Simulation summary

At the hybrid DFT (HSE06) level, Pb substituting for Sc in wolframite-type ScTaO4 (space group P2/c) (1 in 4) (remark: doubtful: it includes the strain energy of another functional's geometry) shows a substitutional energy of 8.56 eV.